First-principles data

r²SCAN gives an O atom (bonded to 2 Ga and 1 Zn; 3.08 Å from the defect) at an O vacancy holding two H (charge 0; as two H on metals; the missing O was bonded to 2 Ga and 2 Zn; nearest metals Zn at 1.8 Å, Ga at 2.0 Å, Ga at 2.1 Å, Zn at 2.3 Å and Ga at 3.3 Å) in amorphous GaZnO_x (Ga/Zn = 5/1) (remark: such values missed their lab check; a learned potential made the glass) a ¹⁷O quadrupole coupling C_Q (eQV_zz/h) of 5.80 MHz and a η (EFG) of 0.63. HSE06 on r2SCAN geometries gives an O atom (bonded to 4 In; 3.12 Å from the defect) at interstitial H (charge -1; as H on metal; nearest metals Zn at 1.7 Å, In at 1.9 Å, Zn at 3.0 Å, Ga at 3.3 Å and Ga at 3.5 Å) in amorphous InGaZnO4 of low density (5.53 g/cm³) (remark: such values missed their lab check; a learned potential made the glass; usually not the lowest form at this charge) a ¹⁷O quadrupole coupling C_Q (eQV_zz/h) of 3.26 MHz.